First-principles data

| crystal | symmetry | system | functional | remark | net magnetic moment μ [μB/atom] |
|---|---|---|---|---|---|
| YMn2Sn2 | I4/mmm | on the lattice of YMn2Ge2 | r2SCAN | - | 1.4 |
| tetragonal Sm2ZnAl | P4/mmm | fixed Sm2ZnIn cell | PBEsol+SOC | - | 3.0 |
| hexagonal CrSn2 | P6222 | - | LDA | not the ground state | 1.2 |
| trigonal Eu2O2Se | P-3m1 | - | PBEsol | - | 2.4 |
| L10 NiPd | P4/mmm | - | OFR2 | - | 0.6 |
| orthorhombic Mn2RhB2 | Cmmm | [010]–[001] shear strain: +4.5% | r2SCAN | - | 1.3 |
| tetragonal CoCu5 | P4/mmm | uniaxially strained by +0.75% along [001] | optB88-vdW | - | 0.3 |
| orthorhombic ordered MnFeHf0.5Zr0.5Si2 | C222 | - | HSE06 | - | 1.2 |
| rhombohedral LaBiRuAlO6 | R3 | pressurized to 3 GPa | r2SCAN+D3(BJ) | - | 0.1 |
| CaCoS2O8 | C2/m | - | PBEsol+SOC | - | 0.2 |
| TaVIr2O8 | Immm | +0.5% biaxial strain in the (001) plane | optB88-vdW | - | 0.1 |
| hexagonal WVMo2S8 | P-6m2 | fixed WHfMo2S8 cell | r2SCAN+D3(BJ) | - | 0.1 |
| monoclinic ordered BaMnNiSb0.5As1.5 | C2 | - | PBEsol | - | 0.6 |
| tetragonal Sr2EuCaMg2 | I4/mmm | - | HSE06 | not the ground state | 1.3 |
| tetragonal FePdPt2 | P4/mmm | - | LDA+SOC | - | 1.0 |
| NiGa2S4 | C2/m | -4.5% uniaxial strain along [010] | HSE06 | - | 0.0 |
| monoclinic V2Se5 | C2/c | - | HSE06 | - | 0.6 |
| rhombohedral CaZn3V2O8 | R-3m | - | SOGGA | - | 0.1 |
| orthorhombic Mg4MnSe2Te3 | Imm2 | - | r2SCAN+rVV10 | not the ground state | 0.5 |
| TiVO3 | R3c | - | PBEsol+SOC | not the ground state | 0.5 |
| MnBeGeSiAs4 | I-4 | - | WC | - | 0.6 |
| FeCoNi2 | P4/mmm | +2% biaxial strain in the (001) plane | HISS | doubtful: it relaxed to a cell whose proportions differ from the given one's by over 8% | 1.7 |
| CoP2O6 | P-31m | - | TPSSh | not the ground state | 0.3 |
| hexagonal VSe2 | P63/mmc | fixed VS2 cell | HSE06+D3(BJ) | - | 0.3 |